First-principles data

- (110)-oriented CuAuPtCo surface [#25], 4.4 Å film: PBE net spin moment 0.60 μB/atom
- fluorite-type cobalt disilicide, Al incorporated on the Si sublattice (AlSi), 1 in 16: optB88-vdW (remark: doubtful: it includes the strain energy of another functional's geometry) substitution energy -0.18 eV